First-principles data

r2SCAN+rVV10 predicts that a surface O atom (bonded to 3 La, and to Si of the adsorbate; 0.2 Å below the adsorbate-free surface's top heavy atom) beside the adsorbed product of the step O-H* + Si2Cl6 → O-Si(SiCl3)Cl2* + HCl (SiCl3 = trichlorosilyl) on hydroxylated hexagonal La₂O₃(0001) surface at a coverage of 10.0 OH nm⁻² (coverage 0.83 per nm²) (remark: one of several forms of this termination; the surface is metastable, as it has a lower form; the product may have lower forms) has a min. O-La bond distance of 2.52 angstrom, a d_max(O–La) of 3.04 angstrom and a surface–adsorbate O–Si bond length of 1.59 angstrom.